When an In atom (neighbours O at 2.10, 2.11, 2.13, 2.16 and 2.35 Å; nearest metal Ga at 3.27 Å; 2.56 Å from the defect) at an O vacancy (charge +2; the missing O was bonded to 3 In and 1 Ga; nearest metals In at 2.2 Å, Ga at 2.4 Å, In at 2.4 Å, In at 2.6 Å and Ga at 3.4 Å) in amorphous InGaZnO4 is calculated with LAK on r²SCAN geometries (remark: such values missed their lab check, which had only other elements; a learned potential made the glass), the ¹¹⁵In quadrupole coupling C_Q (eQV_zz/h) is -139 MHz and the asymmetry parameter η of the electric field gradient tensor is 0.22.